First-principles data

cadmium zinc sulfide CdZn$_2$S$_3$ [P31m], (10$\bar{1}$0) slab, 5.8 Å thin film by SG4 (remark: doubtful: it includes the strain energy of another functional's geometry) => E$_{surf}$ 0.41 J m-2